MgBe35C36N72 in I-42m / r2SCAN / D_calc: 2.15 g/cc / formation energy with respect to competing phases: 59 meV/atom / cohesive energy E_c: 5.77 eV atom⁻¹
Tl2Pt in I4/mcm / r2SCAN+rVV10 / net magnetic moment μ: 0.00 Bohr magnetons per atom
Hf2BN in Cmcm / r2SCAN, for its lowest face / specific surface energy: 1.72 J/m2 / electron work function: 2.93 eV
MoRb2F8 in Pnma / r2SCAN+rVV10 / K_0: 27 GPa
V2GdK2RbO8 in P-3m1 / r2SCAN+U / D_calc: 3.86 g/cc / formation energy with respect to competing phases: 1 meV/atom
SnCs2Te4 in Pnma / r2SCAN+rVV10 / lowest energy change on exchanging the positions of two dissimilar atoms: 1.05 eV
Sc3RhZn2 in Cmmm / r2SCAN / D_calc: 5.73 g/cc / formation energy with respect to competing phases: 11 meV/atom / cohesive energy E_c: 4.03 eV atom⁻¹ / density of states at the Fermi level: 0.58 per eV per atom
CsK2Sc(PO4)2 in P-3m1 / r2SCAN / E_f: -2.79 eV atom⁻¹
SrAl(HAsO4)(AsO4)·2H2O in P21 / r2SCAN+rVV10 / net magnetic moment μ: 0.00 Bohr magnetons per atom
TiCdLi2O4 in I-4m2 / HSE06 / calculated smallest valence-to-conduction band separation at the same k-point: 3.61 eV
Ca2InN in Cmcm, temperature: 1000 / PET-MAD corrected by r2SCAN / max(α_a, α_b, α_c) − min(α_a, α_b, α_c) for 300–1000 K (MD, DFT-corrected potential): 4.8 10⁻⁶/K
Ta8RbCs15I48 in F-43m / r2SCAN+rVV10 / D_calc: 5.30 g/cc / formation energy with respect to competing phases: 0 meV/atom / cohesive energy E_c: 3.20 eV atom⁻¹